DFT results

methylated a-SiO2 slab modeling SiOCH, bearing 2.8 Si-CH3 groups and 1.4 OH groups per nm², reaction OH* + ethanedithiol → C2H5S2* + H2O (ethanedithiol = 1,2-ethanedithiol), supercell area 1.45 nm², p_gas = 10 Pa | transition-state theory on optB88-vdW//r²SCAN+rVV10 (remark: r2SCAN+rVV10 missed its lab check on sticking probabilities; a lower path may exist; one patch of a glass that a learned potential made; the slab may have a lower form; with estimated vibrations) | log₁₀ of the net reaction rate per surface site (s⁻¹) at 150 °C, side reactions ignored -10.9 | log₁₀ of the net reaction rate per surface site (s⁻¹) at 250 °C, side reactions ignored -8.9 | log₁₀ of the net reaction rate per surface site (s⁻¹) at 350 °C, side reactions ignored -7.5 | log₁₀ of the net reaction rate per surface site (s⁻¹) at 450 °C, side reactions ignored -6.5
the reaction cyclo[C(C(C)(CH2))CCC(CH2)CHCH]* → cyclo[C(CH2)CCCCHCH]* + CH2CC* on Ru(10-15) | optB88-vdW//rev-vdW-DF2 (remark: not checked against measurements) | ΔE_rxn (species adsorbed separately) 0.49 eV
SiI2CH3 surface species on an MoSi2(112) slab (tetragonal, Si-terminated) | r²SCAN+rVV10//rev-vdW-DF2 (remark: the same calculation in rev-vdW-DF2 missed its lab check) | formation energy with CH4(g), SiH4(g), HI(g) and H2(g) as reference species -2.73 eV
dissociative electron capture by gaseous SnCl2(NH2) to give SnCl(NH2)⁻ and atomic chlorine | r²SCAN-D4//ωB97X-D3(BJ) (remark: not checked against measurements) | thermochemical reaction threshold ΔE(0 K) 1.23 eV